{"compound": "cesium potassium zinc arsenide (Cs₂K₂ZnAs₂)", "space_group": "R3̄m, rhombohedral", "method": "DFT (PBEsol)", "elastic tensor component C13 [GPa]": 4.58, "elastic tensor component C33 [GPa]": 36.86, "elastic tensor component C44 [GPa]": 5.00, "Poisson's ratio from the Hill-averaged bulk and shear moduli": 0.277, "polycrystalline longitudinal sound velocity [km/s]": 2.648, "isotropic aggregate VS [km/s]": 1.470}
{"compound": "Mg-Pt-Pd compound Mg₂PtPd", "space_group": "P4/mmm, tetragonal", "method": "HSE12s", "elastic tensor component C13 [GPa]": 92.95, "elastic tensor component C33 [GPa]": 148.4, "elastic tensor component C44 [GPa]": 71.67, "Poisson's ratio from the Hill-averaged bulk and shear moduli": 0.289, "polycrystalline longitudinal sound velocity [km/s]": 4.511, "isotropic aggregate VS [km/s]": 2.459}
{"compound": "Al₂NP", "space_group": "P4̄m2, tetragonal", "method": "DFT (PBEsol)", "elastic tensor component C13 [GPa]": 101.5, "elastic tensor component C33 [GPa]": 144.2, "elastic tensor component C44 [GPa]": 71.95, "Poisson's ratio from the Hill-averaged bulk and shear moduli": 0.290, "HV (empirical estimate) [GPa]": 9.399, "polycrystalline longitudinal sound velocity [km/s]": 8.664}
{"compound": "HfSn2S6", "space_group": "R-3", "method": "rVV10", "elastic tensor component C13 [GPa]": 14.41, "elastic tensor component C33 [GPa]": 33.36, "elastic tensor component C44 [GPa]": 8.88, "Poisson's ratio from the Hill-averaged bulk and shear moduli": 0.272}
{"compound": "CoNiZn2", "space_group": "P4/mmm", "method": "hybrid DFT (HSE06)", "elastic tensor component C13 [GPa]": 137.4, "elastic tensor component C33 [GPa]": 211.4, "elastic tensor component C44 [GPa]": 127.8, "Poisson's ratio from the Hill-averaged bulk and shear moduli": 0.282, "polycrystalline longitudinal sound velocity [km/s]": 5.548, "isotropic aggregate VS [km/s]": 3.054}
{"compound": "Ir-Cu-Zn compound Ir₂CuZn", "space_group": "P4mm, tetragonal", "method": "DFT (PBEsol)", "elastic tensor component C13 [GPa]": 179.6, "elastic tensor component C33 [GPa]": 229.0, "elastic tensor component C44 [GPa]": 118.7, "Poisson's ratio from the Hill-averaged bulk and shear moduli": 0.301, "polycrystalline longitudinal sound velocity [km/s]": 4.703, "isotropic aggregate VS [km/s]": 2.508}
{"compound": "CaFeRuGe2", "space_group": "I-4m2", "method": "DFT (PBEsol)", "elastic tensor component C13 [GPa]": 88.34, "elastic tensor component C33 [GPa]": 155.4, "elastic tensor component C44 [GPa]": 57.17, "maximum local spin moment [Bohr magnetons]": 1.817, "Poisson's ratio from the Hill-averaged bulk and shear moduli": 0.307, "polycrystalline longitudinal sound velocity [km/s]": 5.138}
{"compound": "strontium nickel silicide (SrNi₂Si)", "space_group": "R3̄m, rhombohedral", "method": "hybrid DFT (HSE06)", "elastic tensor component C13 [GPa]": 29.43, "elastic tensor component C33 [GPa]": 129.6, "elastic tensor component C44 [GPa]": 17.15, "Poisson's ratio from the Hill-averaged bulk and shear moduli": 0.310, "polycrystalline longitudinal sound velocity [km/s]": 4.999, "isotropic aggregate VS [km/s]": 2.622}
{"compound": "Ba-Au compound Ba₂Au", "space_group": "P3̄m1, trigonal", "method": "DFT (PBEsol)", "elastic tensor component C13 [GPa]": 7.60, "elastic tensor component C33 [GPa]": 17.21, "elastic tensor component C44 [GPa]": 4.69, "directionally averaged bare plasma frequency [eV]": 3.066, "ħω_p,ab [eV]": 3.052, "ωp ∥ c [eV]": 3.095}
{"compound": "SiWCN", "space_group": "P3m1, trigonal", "method": "DFT (PBEsol)", "elastic tensor component C13 [GPa]": 162.6, "elastic tensor component C33 [GPa]": 534.7, "elastic tensor component C44 [GPa]": 84.15, "directionally averaged bare plasma frequency [eV]": 3.948, "ħω_p,ab [eV]": 4.369, "ωp ∥ c [eV]": 2.931}
{"compound": "Mn4Pd4Ge", "space_group": "I4/mmm", "method": "DFT (PBEsol)", "remark": "not the ground state", "elastic tensor component C13 [GPa]": 129.1, "elastic tensor component C33 [GPa]": 189.3, "elastic tensor component C44 [GPa]": 74.34, "maximum local spin moment [Bohr magnetons]": 3.616, "Poisson's ratio from the Hill-averaged bulk and shear moduli": 0.349, "polycrystalline longitudinal sound velocity [km/s]": 4.711}
{"compound": "scandium gallium aluminum nitride (ScGaAl₂N₄)", "space_group": "P3m1, trigonal", "method": "DFT (LDA)", "elastic tensor component C13 [GPa]": 121.2, "elastic tensor component C33 [GPa]": 314.6, "elastic tensor component C44 [GPa]": 60.93, "Poisson's ratio from the Hill-averaged bulk and shear moduli": 0.312, "polycrystalline longitudinal sound velocity [km/s]": 8.518, "isotropic aggregate VS [km/s]": 4.454}
{"compound": "Ta-In compound Ta₃In", "space_group": "P4/mmm, tetragonal", "method": "DFT (PBEsol)", "elastic tensor component C13 [GPa]": 126.6, "elastic tensor component C33 [GPa]": 216.8, "elastic tensor component C44 [GPa]": 103.5, "directionally averaged bare plasma frequency [eV]": 3.767, "ωp ∥ c [eV]": 3.019, "bulk resistivity × MFP, directional mean [10⁻¹⁶ Ω m²]": 17.09}
{"compound": "GeAlSbSe", "space_group": "P3m1, trigonal", "method": "rev-vdW-DF2", "elastic tensor component C13 [GPa]": 13.70, "elastic tensor component C33 [GPa]": 22.00, "elastic tensor component C44 [GPa]": 8.70, "Poisson's ratio from the Hill-averaged bulk and shear moduli": 0.250}
{"compound": "Sc2AuAg", "space_group": "P4/mmm", "method": "DFT (PBEsol)", "elastic tensor component C13 [GPa]": 88.05, "elastic tensor component C33 [GPa]": 127.4, "elastic tensor component C44 [GPa]": 53.49, "directionally averaged bare plasma frequency [eV]": 5.124, "ħω_p,ab [eV]": 5.189, "ωp ∥ c [eV]": 4.991}
{"compound": "Ti-Pt-Ag compound Ti₂PtAg", "space_group": "P4/mmm, tetragonal", "method": "DFT (PBEsol)", "elastic tensor component C13 [GPa]": 147.9, "elastic tensor component C33 [GPa]": 258.4, "elastic tensor component C44 [GPa]": 97.87, "directionally averaged bare plasma frequency [eV]": 5.714, "ħω_p,ab [eV]": 5.590, "ωp ∥ c [eV]": 5.956}
{"compound": "potassium copper oxide (KCu₃O₂)", "space_group": "P3̄m1, trigonal", "method": "DFT (PBEsol)", "elastic tensor component C13 [GPa]": 9.31, "elastic tensor component C33 [GPa]": 19.67, "elastic tensor component C44 [GPa]": 4.20, "Poisson's ratio from the Hill-averaged bulk and shear moduli": 0.355, "polycrystalline longitudinal sound velocity [km/s]": 2.672, "isotropic aggregate VS [km/s]": 1.268}
{"compound": "yttrium nickel phosphide (YNiP₂)", "space_group": "I4̄m2, tetragonal", "method": "DFT (PBEsol)", "elastic tensor component C13 [GPa]": 85.09, "elastic tensor component C33 [GPa]": 228.9, "elastic tensor component C44 [GPa]": 104.0, "directionally averaged bare plasma frequency [eV]": 4.471, "ħω_p,ab [eV]": 4.489, "ωp ∥ c [eV]": 4.435}
{"compound": "scandium tantalum phosphide (ScTaP₂)", "space_group": "R3̄m, rhombohedral", "method": "DFT (PBEsol)", "elastic tensor component C13 [GPa]": 108.9, "elastic tensor component C33 [GPa]": 217.5, "elastic tensor component C44 [GPa]": 123.3, "directionally averaged bare plasma frequency [eV]": 4.368, "ħω_p,ab [eV]": 4.667, "ωp ∥ c [eV]": 3.700}
{"compound": "Ta2AuAl", "space_group": "P4/mmm", "method": "DFT (PBEsol)", "elastic tensor component C13 [GPa]": 147.6, "elastic tensor component C33 [GPa]": 263.9, "elastic tensor component C44 [GPa]": 121.6, "directionally averaged bare plasma frequency [eV]": 4.641, "ħω_p,ab [eV]": 5.450, "ωp ∥ c [eV]": 2.283}
{"compound": "Ti₂Ge₃C₅", "space_group": "P3m1, trigonal", "method": "DFT (PBEsol)", "elastic tensor component C13 [GPa]": 112.4, "elastic tensor component C33 [GPa]": 283.3, "elastic tensor component C44 [GPa]": 72.45, "Poisson's ratio from the Hill-averaged bulk and shear moduli": 0.284, "polycrystalline longitudinal sound velocity [km/s]": 7.639, "isotropic aggregate VS [km/s]": 4.194}
{"compound": "YZrFeAl3", "space_group": "R3m", "method": "DFT (PBEsol)", "elastic tensor component C13 [GPa]": 58.70, "elastic tensor component C33 [GPa]": 193.1, "elastic tensor component C44 [GPa]": 64.09, "maximum local spin moment [Bohr magnetons]": 1.917, "Poisson's ratio from the Hill-averaged bulk and shear moduli": 0.240, "polycrystalline longitudinal sound velocity [km/s]": 6.119}
{"compound": "NbS", "space_group": "P-6m2", "method": "DFT (PBEsol)", "elastic tensor component C13 [GPa]": 139.1, "elastic tensor component C33 [GPa]": 396.6, "elastic tensor component C44 [GPa]": 129.1, "Poisson's ratio from the Hill-averaged bulk and shear moduli": 0.270, "polycrystalline longitudinal sound velocity [km/s]": 7.076, "isotropic aggregate VS [km/s]": 3.974}
{"compound": "CsCaH₂F", "space_group": "P4/mmm, tetragonal", "method": "SOGGA", "elastic tensor component C13 [GPa]": 17.27, "elastic tensor component C33 [GPa]": 105.8, "elastic tensor component C44 [GPa]": 22.59, "Poisson's ratio from the Hill-averaged bulk and shear moduli": 0.207, "polycrystalline longitudinal sound velocity [km/s]": 4.290, "isotropic aggregate VS [km/s]": 2.609}